Simulation summary

crystal; symmetry; case; theory; remark; result
amorphous InGaZnO4 (cooled at 270 K/ps); -; "In atom (neighbours O at 2.06, 2.08, 2.14, 2.19 and 2.23 Å; nearest metal Zn at 3.06 Å; 5.03 Å from the defect) at interstitial H (charge 0; as H on metal; nearest metals Zn at 1.7 Å, Zn at 1.7 Å, Zn at 2.6 Å, Zn at 2.7 Å and Zn at 3.0 Å)"; HSE06 on r²SCAN geometries; "a learned potential made the glass; this method's Ga and In couplings were 30 to 70% too small in two measured radicals; the isotropic part lacks core polarization; this form is never the stable one in HSE06"; "isotropic ¹¹⁵In hyperfine coupling -17.7 MHz; principal ¹¹⁵In hyperfine value (smallest in size) -16.9 MHz; principal ¹¹⁵In hyperfine value (middle in size) -17.9 MHz; principal ¹¹⁵In hyperfine value (largest in size) -18.2 MHz"
HfSiO4; I41/amd; Ta on Hf's site; r²SCAN with HSE06 band edges; "spin-orbit coupling matters here, and is left out; less sure for a partly filled d or f shell; the host's gap may be too narrow; this method missed its lab check"; "transition level above valence band (+1/0) 4.81 eV; transition level below conduction band (+1/0) 2.43 eV; transition level above valence band (0/-1) 6.33 eV; transition level below conduction band (0/-1) 0.92 eV"
amorphous HfO2 with 6.7 OH/nm²; -; "reaction O-[C3H9Si]* + HfCp2Cl2 → O-Hf(C5H5)2Cl* + [C3H9Si]Cl (HfCp2Cl2 = dichlorobis(cyclopentadienyl)hafnium) at a full inhibitor layer of (dimethylamino)trimethylsilane (bound by SiMe3(NMe2) + H* → SiC3H9* + C2H7N; 2.5 per nm²), in-plane cell area 1.19 nm², pressure of the gas 10 Pa"; transition-state theory on ωB97M-V//r²SCAN+rVV10; "not checked against measurements; a higher saddle may lie on the way; an unconfirmed saddle; one patch of a glass that a learned potential made; with estimated vibrations"; log10 of the rate constant of the reaction from the adsorbed state in s⁻¹ (250 °C) -18.7
rutile TiO2 with 2 Sc_Ti and 1 V_O per 8-f.u. cell; -; (101) film strained to lattice-match RuO2, minimum-energy configuration among those sampled, P1 space group, ideal rutile coordinate system; r²SCAN+rVV10; not checked against measurements; "lattice constant a 4.617 Å; lattice constant b 4.469 Å; lattice constant c 3.080 Å; volume per formula unit 31.69 Å³; largest deviation of a cell angle from 90° 3.3 degrees"
zinc blende GaSb; F-43m; Si replacing Sb, q = -1, n_def = 1 × 10²⁰ cm⁻³, no scattering by free carriers; PBEsol (partly with r²SCAN force constants) + T-matrix and Boltzmann transport; "the same calculation in r2SCAN missed its lab check on dopants that give free carriers; the defect's scattering is probably a little low; the host's gap nearly or wholly closes in this functional"; "lattice thermal conductivity at 200 K 32.4 W/(m K); lattice thermal conductivity at 400 K 16.5 W/(m K); lattice thermal conductivity at 600 K 10.4 W/(m K)"
amorphous In-Ga-Zn oxide (In:Ga:Zn = 1:3:2); -; "Ga atom (neighbours O at 1.83, 1.85, 1.95 and 1.96 Å; nearest metal Zn at 2.91 Å; 7.13 Å from the defect) at an O vacancy holding one H (charge 0; as H on metal; the missing O was bonded to 2 Ga and 1 Zn; nearest metals Ga at 1.9 Å, Zn at 1.9 Å, Ga at 2.5 Å, Ga at 3.2 Å and In at 3.4 Å)"; LAK on r²SCAN geometries; "not checked against measurements; a learned potential made the glass; the isotropic part lacks core polarization; this form is never the stable one in HSE06"; "isotropic ⁶⁹Ga hyperfine coupling 38.5 MHz; principal ⁶⁹Ga hyperfine value (smallest in size) 37.0 MHz; principal ⁶⁹Ga hyperfine value (middle in size) 37.2 MHz; principal ⁶⁹Ga hyperfine value (largest in size) 41.2 MHz"
AlP; F-43m; C_Al at the (111) intrinsic stacking fault, in the q = +1 charge state; HSE06 on r²SCAN geometries (VASP); "not checked against measurements; uncertain by about 0.005 eV from the potential step across the fault"; "segregation energy (on the site nearest the fault plane, negative if bound, from the side of the polar fault on which the guest's energy is lower) 0.041 eV; segregation energy (on the lowest site near the fault, negative if bound, from the side of the polar fault on which the guest's energy is lower) -0.025 eV"
bond-scission step CH3C(O)2CHC(CH3)O(a) → acac(a) + O(a) on the Mo(110) slab; -; acac: acetylacetonate; harmonic transition-state theory on r²SCAN+rVV10//rev-vdW-DF2; the same calculation in rev-vdW-DF2 missed its lab check on barriers; "log10 of the forward rate constant in s⁻¹ (200 °C) 12.5; log10 of the forward rate constant in s⁻¹ (300 °C) 12.6; log10 of the forward rate constant in s⁻¹ (400 °C) 12.7; log10 of the backward rate constant in s⁻¹ (300 °C, per site at unit coverages) 0.4"
gaseous Hf(OEt)2; -; name: diethoxohafnium; ωB97M-V//ωB97X-D3(BJ); -; change in the cation's energy on relaxing from the neutral's geometry -0.34 eV
bare Rh(111); -; "surface Rh atom (bonded to 9 Rh, and to O of the adsorbate; 0.1 Å above the adsorbate-free surface's top heavy atom; one of 2 alike) beside intact adsorbed hexafluoroacetylacetone (enol), coverage 1.01 per nm²"; r²SCAN+rVV10; -; "shortest bond length Rh-Rh 2.66 Å; longest bond length Rh-Rh 2.74 Å; bond length Rh-O (to the adsorbate) 2.36 Å"
Si(100)-(2×1), with one H on each dimer atom; -; full inhibitor layer of aniline (bound by aniline → C6H6N* + H*, opening a bond of the surface), 1.18 nm² cell, 3.4 molecules per nm²; r²SCAN+rVV10; this layer may not form; "mean length of the N-Si bonds to the surface 1.75 Å; mean Bader charge of a molecule's largest adsorbed fragment -0.78 e; change in the cell's dipole moment from the uninhibited surface (positive if its positive end points outward) 0.09 e Å"
the gas-phase abstraction SiH4 + OH → SiH3 + H2O; -; -; ωB97X-D3(BJ); -; "reaction entropy at 298 K and 1 bar 17.5 J/(mol K); zero-point contribution to the reaction enthalpy 7.1 kJ/mol"
the gas-phase ion-pair formation e⁻ + SnH2(py) → SnH2⁻ + pyridine⁺ + e⁻; -; py: pyridine; ωB97M-V//ωB97X-D3(BJ); not checked against measurements; thermochemical threshold energy at 0 K 8.89 eV
amorphous Ga2O3 (a-Ga2O3); -; Ga atom (bonded to 5 O at 1.87 to 2.11 Å), quenched sample no. 1, free of defects; LAK on r²SCAN geometries; "such values missed their lab check; a learned potential made the glass"; quadrupole coupling C_Q of ⁷¹Ga -15.1 MHz
acetic acid adsorbed on a free monolayer of MoS2; -; intact molecule, surface coverage 0.72 nm^-2; RPBE-D3//r²SCAN+rVV10; not checked against measurements; adsorption energy (negative if bound) -0.29 eV
dangling bond on a Si atom with two Si-Ge bonds and one Si-Si bond near the interface of a HfO2/SiO2 gate stack on Si0.75Ge0.25(001) pseudomorphically strained to Si; -; 0.6 Å into the Si0.75Ge0.25 from interface 4, the lower (001) face of Si0.75Ge0.25 against SiO2, total charge 0, reaction: Si• + HF → Si-F + H; hybrid DFT (HSE06); "one path at one site in one model; the released atom ends up bonded, not free; not checked against measurements"; "energy of the initial state relative to the neutral dangling bond alone and HF in the gas -0.02 eV; energy of the final state relative to the neutral dangling bond alone and HF in the gas 0.00 eV; reaction energy from separated reactants to separated products 0.60 eV"